Task: estimate the r2SCAN meta-GGA result for TiV3O8 (Cm).
Answer: min. V–1NN distance 1.675 Å and distance from vanadium to the furthest atom in its first coordination sphere 2.081 Å

Q: What does PBE+D3(BJ) give for VPtTe4 (P2/m)?
A: The min. V–1NN distance is 2.691 Å and the distance from vanadium to the furthest atom in its first coordination sphere is 2.718 Å.

Q: What does DFT (PBE) give for ZnV2O6 (C2/m) (remark: doubtful: this method may have relaxed the cell to another structure than the given one)?
A: The min. V–1NN distance is 1.656 Å and the distance from vanadium to the furthest atom in its first coordination sphere is 2.048 Å.

Task: estimate the DFT (PBEsol) result for InCrV2O8 (C2/m).
Answer: min. V–1NN distance 1.664 Å and distance from vanadium to the furthest atom in its first coordination sphere 1.785 Å

Q: What does r2SCAN meta-GGA give for TaNbV2O10 (Pm) (+2.4% (100) biaxial strain) (remark: doubtful: two programs disagree under PBEsol)?
A: The min. V–1NN distance is 1.597 Å.

Q: What does rVV10 give for VSnSe4 (P2/m)?
A: The min. V–1NN distance is 2.526 Å and the distance from vanadium to the furthest atom in its first coordination sphere is 2.561 Å.

Q: What does DFT (PBE) give for WTiV2O8 (C2/m)?
A: The min. V–1NN distance is 1.957 Å and the distance from vanadium to the furthest atom in its first coordination sphere is 2.011 Å.

Task: estimate the DFT (PBEsol) result for NbVO5 (Cm) (biaxially strained by +2.4% in the (010) plane, cell otherwise fixed) (remark: doubtful).
Answer: min. V–1NN distance 1.588 Å